Calculated properties

Compound & Symmetry & System & Theory & Result \\
\hline
C6HF2N3O6 & C2 & - & r2SCAN+rVV10 & volume 12 Å³/atom \\
ScRu2As2 & I4/mmm & - & PBEsol & energy of formation -0.6 eV/atom \\
In2GaAlSb4 & Amm2 & - & PBEsol & volume 32 Å³/atom \\
LuBiO4 & P2_1/c & +1% uniaxial deformation along [001] & PBEsol & volume 13 Å³/atom \\